Crystal & Symmetry & System & Functional & Remark & Result \\
\hline
2H-CuGaO2 & P63/mmc & (11-20) surface, 4.5 Å film & PBE & - & ionization potential 4.83 eV \\
elemental rhodium & - & (111) film, approx. thickness 9 Å, Co instead of the outermost Rh & WC & - & D(E) averaged from about 0.2 eV below to about 0.2 eV above EF 1.696 states/eV per atom; spin polarisation in the vicinity of the Fermi level -27.15 %; largest local magnetic moment (spin contribution) 2.001 μ_B \\
SnSiO4 & P-421m & (100) surface, 4.5 Å film & HSE06@PBE & - & electron affinity (EA) 4.99 eV \\
ordered In0.5Al0.5P0.5As0.5(010) & Pm, no. 6 & 18.4-Å-thick slab & PBE0@PBE & - & calculated smallest direct gap 2.610 eV \\
Co2CdSi (cobalt cadmium silicide) & P4/mmm, no. 123 & (110) face, 3.9-Å-thick slab & PBE & - & D(E) averaged from about 0.2 eV below to about 0.2 eV above EF 1.956 states/eV per atom \\
cobalt metal(111) & Fd-3m, no. 227 & 9.4-Å-thick slab & PBE & - & net magnetization 1.74 μ_B/atom \\
HfTiN (hafnium titanium nitride) & Cmmm, no. 65 & - & PBEsol & without LO-TO splitting & ω_max(Γ) 613 cm-1 \\
AlGaNAs & P3m1, no. 156 & neutral vacant gallium site (4-fold site), 32-site supercell, all Δμ = 0 relative to the elemental phases & PBE & - & formation enthalpy 0.23 eV \\
Ga2TeSe & R3m & sheet, 1 layer & HSE06@PBE & doubtful & electron affinity (EA) 3.50 eV \\
ordered Zr0.5Ti0.5Ge & P-6m2, no. 187 & - & PET-OMat-S (machine-learned potential) & - & average volume per atom 19.1 Å³/atom \\
aurous iodide & P42/ncm, no. 138 & sheet, 1-layer slab & PBE+D3(BJ) & - & electron affinity (EA) 3.13 eV \\
ordered Zn0.5Cd0.5CO3 & R-3, no. 148 & - & GLLB-SC & - & hole effective mass (harmonic mean over directions) 2.014 m_e \\